Within GGA-PBEsol, the (010) surface of RuPtO4 (P21/c) (6.7 Å film) is found to have a surface energy per unit area of 1.63 J m⁻².